Computed values

- N$_7$Sc$_4$Y$_3$ [Cm]: HSE (remark: doubtful: it includes the strain energy of another functional's geometry) relative energy vs. the C2/m ordering with 48% heteroatomic pairs 3.054 meV atom⁻¹